crystal	symmetry	system	theory	result
InGa4NAs4	#8	-	r2SCAN+D3(BJ)-ATM	ΔHf -0.31 eV/atom
PtAuAg2	#187	(11-20) facet, film thickness 7.0 Å	DFT (LDA)	density of electronic states g(E) within roughly 0.2 eV on either side of the Fermi level 0.400 states/eV per atom